Calculated properties

1. silver indium telluride (AgInTe₂) [Pna2₁], hole transport: r2SCAN with spin–orbit coupling (remark: The undoped crystal's own electrons and holes change the coefficient by 10 μV/K or more up to 10¹⁸ per cm³ at 600 K and up to 10¹⁹ at 900 K, and the second set's often at heavier doping and lower temperature too. Those values, of which some even have their sign reversed, hang on the gap, and on giving electrons and holes the same relaxation time. r2SCAN usually makes a gap too narrow. HSE06 gives these bands a gap of 0.85 eV) Seebeck coefficient at 900 K and a carrier concentration of 1e+18 cm⁻³ -56 μV/K, Seebeck coefficient at 900 K and a carrier concentration of 1e+19 cm⁻³ 380 μV/K, Seebeck coefficient at 900 K and a carrier concentration of 1e+20 cm⁻³ 226 μV/K, Seebeck coefficient at 900 K and a carrier concentration of 1e+21 cm⁻³ 74 μV/K
2. Zr2SeS3 [C2/m], holes: r2SCAN with spin–orbit coupling (remark: The undoped crystal's own electrons and holes change the coefficient by 10 μV/K or more up to 10¹⁹ per cm³ at 900 K, and the second set's often at heavier doping and lower temperature too. Those values hang on the gap, and on giving electrons and holes the same relaxation time. r2SCAN usually makes a gap too narrow. HSE06 gives these bands a gap of 1.26 eV) Seebeck coefficient at 900 K and a carrier concentration of 1e+18 cm⁻³ 150 μV/K, Seebeck coefficient at 900 K and a carrier concentration of 1e+19 cm⁻³ 481 μV/K, Seebeck coefficient at 900 K and a carrier concentration of 1e+20 cm⁻³ 305 μV/K, Seebeck coefficient at 900 K and a carrier concentration of 1e+21 cm⁻³ 125 μV/K